First-principles data

Cu4Te2BrCl (space group I-42m) was studied in DFT-r2SCAN, where its net moment equals 0.00 μB/atom.